First-principles data

Calculations on InP with hybrid DFT (HSE06) yield a calculated max. energy gap near EF of 1.375 eV and a calculated electronic gap between occupied and empty levels of 1.375 eV. When it is measured, the band gap is 1.3 eV (300 K).
With vdW-DF3-opt1, we obtain for Mg3N2 (space group Ia-3) (remark: doubtful: it includes the strain energy of another functional's geometry) a heat of formation of -1.0 eV/atom. Experimentally, it has a formation enthalpy of -461.2 kJ/mol, or -0.956 eV/atom (298 K).